4H-SiC [P63mc], interstitial Ti, 4H polytype, charge +2, spin 1, about C3v symmetry, nucleus: C with 4 Si at 1.88 to 1.89 Å, 4.81 Å from the atom with the most spin, mean of 6 alike by HSE06 hybrid DFT -> ¹³C hyperfine A-tensor eigenvalue closest to zero 2.15 MHz, principal ¹³C hyperfine coupling constant of intermediate magnitude 2.21 MHz, ¹³C hyperfine principal value A<sub>zz</sub> (largest in magnitude) 2.98 MHz, core-polarization contribution to the ¹³C isotropic hyperfine coupling constant -0.12 MHz